First-principles data

At the r2SCAN+rVV10 level, a surface N atom (bonded to 2 Si, and to Cl of the adsorbate; 0.3 Å below the adsorbate-free surface's top heavy atom) beside reacted ClF3 (split into Cl (on N) and 3 × F (on Si)) on clean β-Si3N4(0001) surface (areal coverage of 0.67 per square nanometer) (remark: the surface is metastable, as it has a lower form; other products may be lower) shows a shortest N–Si bond length of 1.73 Å, a longest N–Si bond of 1.77 Å and a surface–adsorbate N–Cl bond length of 1.74 Å.